First-principles data

aqueous cleavage of the Si-H bond of Si(SiH3)(CH3)(OH)-H (a cluster model of silicon with carbon) by HF, 1 M etchant, 3 more waters treated explicitly, associative channel by PBE0-D3(BJ)/SMD//B3LYP-D4 (remark: this method missed its lab check) => Gibbs free energy of the reactant complex relative to the separated reactants at 25 °C 16.8 kJ mol⁻¹, Gibbs free energy of the intermediate (adduct) relative to the separated reactants at 25 °C 69.7 kJ mol⁻¹, Gibbs free energy of TS2 (Si–H bond cleavage with H transfer) relative to the separated reactants at 25 °C 65.4 kJ mol⁻¹, Gibbs free energy of the product complex relative to the separated reactants at 25 °C -71.0 kJ mol⁻¹